Calculated properties

Q: What does RPBE at r2SCAN's lattice give for an aluminum-on-gallium substitution complexed with the hydrogen interstitial in wurtzite gallium mononitride [P6_3mc] (charge state +1, Cs symmetry)?
A: The hydrogen–nitrogen bond distance in the defect center is 1.015 Å and the ⟨d(Al–N)⟩ over 4 N neighbors of the defect Al is 1.883 Å.